## CoSc<sub>6</sub>Te<sub>2</sub> in P-62m
r2SCAN results
crystallographic density D<sub>x</sub>: 4.96 g/cc
energy relative to the most stable decomposition products: -8 meV/atom
E<sub>coh</sub> per atom: 4.41 eV per atom
DOS(E<sub>F</sub>): 0.68 per eV per atom

## Sn<sub>2</sub>Pt<sub>3</sub>Pd<sub>3</sub>Si in P-62m
r2SCAN results
crystallographic density D<sub>x</sub>: 13.23 g/cc
energy relative to the most stable decomposition products: 17 meV/atom

## AlRu<sub>3</sub> in P6<sub>3</sub>/mmc
r2SCAN results
crystallographic density D<sub>x</sub>: 9.97 g/cc
energy relative to the most stable decomposition products: 242 meV/atom
E<sub>coh</sub> per atom: 5.73 eV per atom
DOS(E<sub>F</sub>): 1.02 per eV per atom

## W7Ge in P4/mmm
r2SCAN results
crystallographic density D<sub>x</sub>: 18.01 g/cc
E<sub>coh</sub> per atom: 7.30 eV per atom
DOS(E<sub>F</sub>): 0.508 per eV per atom

## Ni2P in P-62m
r2SCAN results
crystallographic density D<sub>x</sub>: 7.54 g/cc
E<sub>coh</sub> per atom: 4.72 eV per atom
DOS(E<sub>F</sub>): 0.64 per eV per atom
measured: density 7.33 g/cm³ (300 K)

## Mo<sub>3</sub>Ni<sub>2</sub>O<sub>11</sub> in P-1
r2SCAN+U+rVV10 results
crystallographic density D<sub>x</sub>: 4.96 g/cc

## CuLa<sub>3</sub>SiSe<sub>7</sub> in P6<sub>3</sub>
r2SCAN+rVV10 results
crystallographic density D<sub>x</sub>: 5.81 g/cc
energy relative to the most stable decomposition products: -58 meV/atom
E<sub>coh</sub> per atom: 5.08 eV per atom
measured: density 5.836 g/cm³ (hexagonal, calculated from X-ray cell)

## Ga<sub>2</sub>Pt<sub>5</sub>Sc in Pbam
r2SCAN results
crystallographic density D<sub>x</sub>: 15.47 g/cc
energy relative to the most stable decomposition products: 134 meV/atom
E<sub>coh</sub> per atom: 5.54 eV per atom
DOS(E<sub>F</sub>): 0.28 per eV per atom

## CrSr<sub>2</sub>GeO<sub>6</sub> in Fm-3m
r2SCAN results
crystallographic density D<sub>x</sub>: 5.92 g/cc
energy relative to the most stable decomposition products: 69 meV/atom
E<sub>coh</sub> per atom: 5.35 eV per atom
DOS(E<sub>F</sub>): 0.36 per eV per atom

## Sc<sub>5</sub>Te<sub>4</sub>Se<sub>4</sub> in R3m
r2SCAN+rVV10 results
crystallographic density D<sub>x</sub>: 5.01 g/cc
energy relative to the most stable decomposition products: 73 meV/atom
E<sub>coh</sub> per atom: 4.81 eV per atom
DOS(E<sub>F</sub>): 0.23 per eV per atom

## Au<sub>7</sub>Li<sub>16</sub>K<sub>6</sub> in Fm-3m
r2SCAN results
crystallographic density D<sub>x</sub>: 4.48 g/cc
energy relative to the most stable decomposition products: 94 meV/atom
E<sub>coh</sub> per atom: 2.13 eV per atom
DOS(E<sub>F</sub>): 0.38 per eV per atom

## W<sub>2</sub>Mg<sub>3</sub>O<sub>10</sub> in P4<sub>2</sub>/mnm
r2SCAN+U results
crystallographic density D<sub>x</sub>: 5.96 g/cc
energy relative to the most stable decomposition products: 182 meV/atom